Calculated properties

Crystal	Space group	Theory	Result
Rb	Im-3m	r2SCAN meta-GGA	mean Bader basin volume (Rb) 94.8 Å³
MnPa6Cl15 (manganese protactinium chloride)	Fmm2	r2SCAN+U+rVV10	mean Bader basin volume (Mn) 20.1 Å³; mean Bader basin volume (Pa) 21.7 Å³; mean Bader basin volume (Cl) 32.5 Å³
C14H14BrNO4	P21	r2SCAN+rVV10	mean Bader basin volume (C) 9.0 Å³; mean Bader basin volume (H) 6.3 Å³; mean Bader basin volume (O) 15.7 Å³; mean Bader basin volume (N) 6.6 Å³; mean Bader basin volume (Br) 39.5 Å³
NpCoBeP2 (neptunium cobalt beryllium phosphide)	I-4m2	r2SCAN meta-GGA	mean Bader basin volume (Np) 19.1 Å³; mean Bader basin volume (Co) 11.5 Å³; mean Bader basin volume (Be) 2.1 Å³; mean Bader basin volume (P) 19.1 Å³
La6Sb2AsTe3	C2/m	r2SCAN+rVV10	mean Bader basin volume (La) 24.4 Å³; mean Bader basin volume (Sb) 43.3 Å³; mean Bader basin volume (As) 37.1 Å³; mean Bader basin volume (Te) 43.6 Å³
AcReH9 (actinium rhenium hydride)	P63/mmc	r2SCAN meta-GGA	mean Bader basin volume (Ac) 23.6 Å³; mean Bader basin volume (Re) 13.7 Å³; mean Bader basin volume (H) 7.0 Å³
La-Mg-Au-Ga compound LaMgAu2Ga	I-4m2	r2SCAN meta-GGA	mean Bader basin volume (La) 22.8 Å³; mean Bader basin volume (Mg) 6.4 Å³; mean Bader basin volume (Au) 30.4 Å³; mean Bader basin volume (Ga) 19.6 Å³
Ca-La-Ir compound Ca2LaIr	Cmcm	r2SCAN+rVV10	mean Bader basin volume (Ca) 19.9 Å³; mean Bader basin volume (La) 40.5 Å³; mean Bader basin volume (Ir) 43.7 Å³
Ba-Cu-Sn compound Ba6Cu2Sn7	C2/m	r2SCAN meta-GGA	mean Bader basin volume (Ba) 30.6 Å³; mean Bader basin volume (Cu) 19.5 Å³; mean Bader basin volume (Sn) 40.2 Å³
K2CuMnSe4 (potassium copper manganese selenide)	Fddd	r2SCAN+rVV10	mean Bader basin volume (K) 21.3 Å³; mean Bader basin volume (Cu) 14.4 Å³; mean Bader basin volume (Mn) 11.7 Å³; mean Bader basin volume (Se) 35.0 Å³
Y-Au-Ga compound Y3Au2Ga9	Immm	r2SCAN meta-GGA	mean Bader basin volume (Y) 16.2 Å³; mean Bader basin volume (Au) 23.8 Å³; mean Bader basin volume (Ga) 18.6 Å³
K3Na3ZnF8	R-3m	r2SCAN meta-GGA	mean Bader basin volume (K) 18.3 Å³; mean Bader basin volume (Na) 8.4 Å³; mean Bader basin volume (Zn) 8.8 Å³; mean Bader basin volume (F) 16.6 Å³
Hf5Sn3O	P63/mcm	r2SCAN meta-GGA	mean Bader basin volume (Hf) 15.8 Å³; mean Bader basin volume (Sn) 26.8 Å³; mean Bader basin volume (O) 11.7 Å³
C14H11BrO2S	P21	r2SCAN+rVV10	mean Bader basin volume (C) 10.3 Å³; mean Bader basin volume (H) 6.2 Å³; mean Bader basin volume (O) 15.3 Å³; mean Bader basin volume (S) 22.5 Å³; mean Bader basin volume (Br) 34.2 Å³
Cu3Co4O12	Im-3	r2SCAN+U	mean Bader basin volume (Cu) 7.8 Å³; mean Bader basin volume (Co) 6.8 Å³; mean Bader basin volume (O) 10.1 Å³
KGdThTe6 (potassium gadolinium thorium telluride)	Amm2	r2SCAN+rVV10	mean Bader basin volume (K) 22.5 Å³; mean Bader basin volume (Gd) 18.6 Å³; mean Bader basin volume (Th) 22.9 Å³; mean Bader basin volume (Te) 42.1 Å³